First-principles data

With r2SCAN, we obtain for a (110) film of ScRu (about 9 Å thick, with Hf for the outermost Sc) (remark: doubtful: the average over energy may be far from the value at the Fermi level itself, and can even change the other way) an average DOS within approximately ±0.2 eV of the Fermi level of 0.860 states/eV per atom.
Calculations on the (0 0 1) surface of Au6Ag (C2/m) (d_slab = 6.4 Å) with PBE+D3 (remark: doubtful: the k-mesh, or the interpolation on it, may be too coarse) yield an average DOS within approximately ±0.2 eV of the Fermi level of 0.309 states/eV per atom.
With PW91, we obtain for TiPdSi2 (Pmn21) an average DOS within approximately ±0.2 eV of the Fermi level of 0.441 states/eV per atom.
Calculations on a (010) film of CoNiSi2 (about 12 Å thick (on the ordered crystal's own axes), with Ir for the outermost Co) with PBEsol yield an average DOS within approximately ±0.2 eV of the Fermi level of 0.433 states/eV per atom.